Simulation summary

With r²SCAN, we obtain for an O atom (bonded to 1 In, 1 Ga and 2 Zn; 3.23 Å from the defect) at an O vacancy holding two H (charge +2; as one H on metal and a hydroxyl; the missing O was bonded to 1 In, 1 Ga and 2 Zn; nearest metals Ga at 1.8 Å, Zn at 2.1 Å, In at 2.3 Å, Zn at 2.5 Å and Zn at 3.3 Å) in amorphous InGaZnO4 quenched at 270 K/ps (remark: such values missed their lab check; a learned potential made the glass; the sign means little, as η is near 1) a ¹⁷O C_Q of -2.89 MHz and a quadrupolar asymmetry parameter η_Q of 0.92.